* isolated Ta adatom at the B-type step (triangular microfacet) on Re(0001): transition-state theory on PBEsol with r2SCAN+rVV10's prefactor (remark: the same calculation in r2SCAN+rVV10 missed its lab check on barriers; the prefactor is assumed, and may be tenfold off) interlayer mass-transport rate per path, exchange mechanism, downward, at 25 °C 0.00032 s⁻¹, interlayer mass-transport rate per path, exchange mechanism, downward, at 100 °C 0.47 s⁻¹, interlayer mass-transport rate per path, exchange mechanism, downward, at 250 °C 1900 s⁻¹, interlayer mass-transport rate per path, exchange mechanism, downward, at 400 °C 190000 s⁻¹